Computed values

We ran RPBE on rescaled r2SCAN geometries on an excess oxygen atom in a-W50Si20N30 (averaged over supercells, no ZPE correction) (remark: not checked against measurements; an unconverged hop may be higher; for H in metallic glasses such barriers are mostly above the measured ones; a learned potential made the glass) and found that its E_a per atom for permeation from triplet O2(g) is -0.20 eV and its diffusion barrier is 2.42 eV.
When an excess fluorine atom in a-Ru80P20 (one cell, maximum saddle on the easiest long-range path, surrounding Ru at 2.09, 2.16, 2.19, 2.24 Å, zero-point energy excluded) is calculated with PBEsol on rescaled r2SCAN geometries (remark: not checked against measurements; for H in metallic glasses such barriers are mostly above the measured ones; a learned potential made the glass), the permeation activation energy (per atom, referenced to gas-phase F2) is 1.26 eV and the diffusion barrier is 2.07 eV.
We ran r2SCAN meta-GGA on an extra H atom in amorphous W4N (in one cell, at the highest saddle of the easiest endless path, with nearby atoms W 1.76, W 1.77, W 1.79 Å away, without zero-point energy) (remark: not checked against measurements; for H in metallic glasses such barriers are mostly above the measured ones; a learned potential made the glass) and found that its permeation activation energy (per atom, referenced to gas-phase H2) is 0.82 eV and its diffusion barrier is 1.07 eV.
When an excess oxygen atom in a-Hf41Si11N48 (single configuration, highest saddle point along the easiest infinite (percolating) pathway, Si/Hf/Hf/Hf neighbours at 1.61/2.38/2.43/2.52 Å, no zero-point correction) is calculated with RPBE on rescaled r2SCAN geometries (remark: not checked against measurements; an unconverged hop may be higher; for H in metallic glasses such barriers are mostly above the measured ones; a learned potential made the glass), the E_a per atom for permeation from triplet O2(g) is -1.94 eV and the diffusion barrier is 1.82 eV.
We ran PBEsol on rescaled r2SCAN geometries on an excess bromine atom in a-WSi2 (averaged over supercells, no ZPE correction) (remark: not checked against measurements; leaves out a cell with no converged saddle; for H in metallic glasses such barriers are mostly above the measured ones; a learned potential made the glass) and found that its permeation activation energy (per atom, referenced to gas-phase Br2) is 4.93 eV.
We ran r2SCAN meta-GGA on an excess chlorine atom in a-Ta75Si25 (in one cell, at the highest saddle of the easiest endless path, with nearby atoms Ta 2.33, Ta 2.34, Ta 2.40, Ta 2.41, Ta 2.95 Å away, without zero-point energy) (remark: not checked against measurements; for H in metallic glasses such barriers are mostly above the measured ones; a learned potential made the glass) and found that its permeation activation energy (per atom, referenced to gas-phase Cl2) is 2.80 eV.
When an excess chlorine atom in a-Ir45Ta55 (one supercell, at the highest saddle point of the lowest-barrier percolating path, neighbors Ir 2.27, Ta 2.31, Ta 2.34, Ta 2.40, Ta 2.49, Ta 2.90 Å, no zero-point energy) is calculated with r2SCAN meta-GGA (remark: not checked against measurements; for H in metallic glasses such barriers are mostly above the measured ones; a learned potential made the glass), the permeation activation energy (per atom, referenced to gas-phase Cl2) is 3.55 eV.
We ran PBEsol on rescaled r2SCAN geometries on an excess oxygen atom in a-Ti38B25N37 (in one cell, at the highest saddle of the easiest endless path, with nearby atoms B 1.49, B 1.69, B 1.73, Ti 2.04, Ti 2.61 Å away, without zero-point energy) (remark: not checked against measurements; for H in metallic glasses such barriers are mostly above the measured ones; a learned potential made the glass) and found that its E_a per atom for permeation from triplet O2(g) is -1.05 eV.
When an excess carbon atom in a-W2C (one cell, maximum saddle on the easiest long-range path, surrounding W at 1.92, 1.92, 2.07, 2.13 Å, zero-point energy excluded) is calculated with RPBE on rescaled r2SCAN geometries (remark: not checked against measurements; an unconverged hop may be higher; exchange with the host's own atoms wasn't searched, and may be easier; for H in metallic glasses such barriers are mostly above the measured ones; a learned potential made the glass), the activation energy for carbon permeation per atom, relative to diamond is 2.33 eV and the diffusion barrier is 2.16 eV.
When an excess bromine atom in a-Ta36Si14N50 (in one cell, at the highest saddle of the easiest endless path, with nearby atoms Si 2.23, Si 2.27, Ta 2.72, Ta 2.88, Ta 3.35, Ta 3.38, Ta 3.40 Å away, without zero-point energy) is calculated with r2SCAN meta-GGA (remark: not checked against measurements; one hop may have a higher saddle; an unconverged hop may be higher; for H in metallic glasses such barriers are mostly above the measured ones; a learned potential made the glass), the permeation activation energy (per atom, referenced to gas-phase Br2) is 3.91 eV.
We ran PBEsol on rescaled r2SCAN geometries on an excess oxygen atom in a-Ni60Nb40 (in one cell, at the highest saddle of the easiest endless path, with nearby atoms Ni 1.96, Nb 2.00, Nb 2.06, Ni 2.10, Nb 2.43 Å away, without zero-point energy) (remark: not checked against measurements; an unconverged hop may be higher; for H in metallic glasses such barriers are mostly above the measured ones; a learned potential made the glass) and found that its E_a per atom for permeation from triplet O2(g) is -1.77 eV and its diffusion barrier is 1.52 eV.
When an extra Cl atom in amorphous W64B20N16 (in one cell, at the highest saddle of the easiest endless path, with nearby atoms W 2.22, W 2.27, W 2.28, W 2.42, W 2.62 Å away, without zero-point energy) is calculated with r2SCAN meta-GGA (remark: not checked against measurements; for H in metallic glasses such barriers are mostly above the measured ones; a learned potential made the glass), the permeation activation energy (per atom, referenced to gas-phase Cl2) is 4.71 eV.
When an excess chlorine atom in a-W4N (in one cell, at the highest saddle of the easiest endless path, with nearby atoms W 2.33, W 2.39, W 2.47, W 2.52, N 2.60, W 2.71, W 2.97 Å away, without zero-point energy) is calculated with PBEsol on rescaled r2SCAN geometries (remark: not checked against measurements; an unconverged hop may be higher; for H in metallic glasses such barriers are mostly above the measured ones; a learned potential made the glass), the permeation activation energy (per atom, referenced to gas-phase Cl2) is 3.86 eV.
We ran r2SCAN meta-GGA on an excess oxygen atom in a-Ni55W45 (single configuration, highest saddle point along the easiest infinite (percolating) pathway, Ni/W/W/W neighbours at 1.85/2.01/2.10/2.25 Å, no zero-point correction) (remark: not checked against measurements; a cell of the glass isn't fully settled; the settled glass's own saddles weren't calculated, which makes the barrier unsure; for H in metallic glasses such barriers are mostly above the measured ones; a learned potential made the glass) and found that its E_a per atom for permeation from triplet O2(g) is -0.51 eV.